How well do first-principles methods describe Mg10Ir19B16 (I-43m)?

Band gap
- calculated, r²SCAN: 0.00 eV
- experiment: 0 eV (a metal, no gap)